Simulation summary

We ran MS-PBEl on Lu2NiIrAl4 in Amm2 ((010)-plane biaxial strain: +3%, cell clamped out of plane) and found that its D(E) averaged from about 0.2 eV below to about 0.2 eV above EF is 0.494 states/eV per atom.
We ran DFT (PBEsol) on Ba3CaHf2O8 in P-3m1 (remark: doubtful) and found that its orientationally averaged effective hole mass (harmonic average) is 1.690 m_e.
When MgHg3S4 in R3m (keeping the MgCd3S4 lattice) is calculated with evGW0@r²SCAN, the calculated lowest direct band-gap energy E_dir is 0.843 eV.
We ran DD-RSH-CAM on CsCuF6 in R-3 ((10-10) biaxial strain, ε = +1%) and found that its calculated lowest direct band-gap energy E_dir is 6.208 eV.
When Fe5Co2Pt in R3m is calculated with MACE-MPA-0 (machine-learned potential), the wavenumber of the lowest-lying optical phonon at the Brillouin zone centre (negative if imaginary) is 100.5 cm^-1.
When TiRhPtCu in Pmmm is calculated with HISS, the compression modulus is 233 GPa.
When a freestanding sheet of plumbous iodide is calculated with DFT-LDA, the orientationally averaged effective hole mass (harmonic average) is 0.925 m_e.
We ran r2SCAN meta-GGA on Cs2Ag2ZrSe4 in C2 (remark: doubtful) and found that its orientationally averaged effective hole mass (harmonic average) is 1.876 m_e.
When LaCuGe in P-6m2 is calculated with DFT (PBEsol), the mass density is 7.158 g/cc, the mean NN distance is 2.684 Å, the a-axis length is 4.203 Å, the cell length c is 4.171 Å and the avg. NN distance at the La site (12 neighbors) is 3.200 Å.
We ran DFT (PBEsol) on MgSnP2O8 in C2/m ((010) biaxial strain, ε = +1%) (remark: doubtful) and found that its orientationally averaged effective hole mass (harmonic average) is 1.992 m_e.
We ran DFT (PBEsol) on Ti2NbVSi4 in Pmmm and found that its volume is 14.1 A^3/atom.
We ran vdW-DF3-opt1 on WMoS4 in Cmm2 and found that its volume is 18.0 A^3/atom.
When Ti2Cu3 in I4/mmm ((001) biaxial strain, ε = +0.5%) is calculated with HISS, the calculated band gap Eg is 0.00 eV.
We ran r2SCAN meta-GGA on IrIn4 in Im-3m and found that its mass density is 8.887 g/cc, its mean NN distance is 2.704 Å, its a-axis length is 6.244 Å and its avg. NN distance at the Ir site (8 neighbors) is 2.704 Å.
We ran r2SCAN meta-GGA on Ba2ScBiN6 in P4/mmm (+2.4% uniaxial deformation along [110], cell otherwise fixed) and found that its D(E) averaged from about 0.2 eV below to about 0.2 eV above EF is 1.086 states/eV per atom, its energy relative to the unstrained structure is 4.059 meV/atom and its σ (uniaxial, tension positive) is 3.309 GPa.
We ran SevenNet-l3i5+D3(BJ) (machine-learned potential) on NaYSn2O6 in P4/mmm and found that its GH is 77.81 GPa, its E_Hill is 200.8 GPa, its single-crystal elastic constant C11 is 302.4 GPa, its single-crystal elastic constant C12 is 73.96 GPa, its single-crystal elastic constant C13 is 93.09 GPa and its single-crystal elastic constant C33 is 314.1 GPa.